Calculated properties

Compound  Symmetry  Theory  Result
NbFeGe  Ima2  PBE  cell volume per atom 15 A^3/atom
cadmium tin selenide CdSnSe2  P4/nmm  LDA  N(E) within ~0.2 eV of E_F 0.283 states/eV per atom